Calculations on SnTlSe3 (P-1) with r2SCAN+rVV10 yield a density of 6.37 g/cm³, an energy above competing phases of 30 meV/atom and a cohesive energy of 3.18 eV/atom.
Calculations on Sc2SrSe4 (Fd-3m) with DFT (r2SCAN) yield a density of 4.04 g/cm³, an energy above competing phases of 142 meV/atom and a cohesive energy of 4.81 eV/atom.
With DFT (r2SCAN), we obtain for Au2Pd3H (Imm2) a volume of 14 Å³ per atom.
With DFT (r2SCAN), we obtain for TiHf2N3 (I4/mmm) a density of 11.21 g/cm³, an energy above competing phases of 31 meV/atom, a cohesive energy of 7.19 eV/atom and a states at Fermi level of 0.34 per eV per atom.
With DFT (r2SCAN), we obtain for Sr5Li6 (Cmmm) a shear modulus of 6 GPa and a Young's modulus of 15 GPa.
With hybrid DFT (HSE06), we obtain for SnHgRb2Te4 (I-42m) a lattice thermal conductivity in its best direction at 300 K by the Boltzmann equation in HSE06 of 0.89 W/(m K).
With Boltzmann equation in r2SCAN, we obtain for strontium tellurate (Pbcn) a share of the lattice thermal conductivity that is tunnelling between modes at 300 K by the Boltzmann equation in r2SCAN of 7.14 %, a ratio of the best direction's lattice thermal conductivity to the worst's at 300 K by the Boltzmann equation in r2SCAN of 2.16, a lattice thermal conductivity in its worst direction at 300 K by the Boltzmann equation in r2SCAN of 1.81 W/(m K), a mean width of the phonons, as a share of their frequency, at 300 K by the Boltzmann equation in r2SCAN of 1.84 %, a mean lattice thermal conductivity at 300 K by the Boltzmann equation in r2SCAN of 3.00 W/(m K) and a mean lattice thermal conductivity in r2SCAN at 300 K in grains of 50 nm of 1.9 W/(m K).
With r2SCAN+rVV10, we obtain for In5As3Se3 (Pmm2) a bulk modulus of 39 GPa.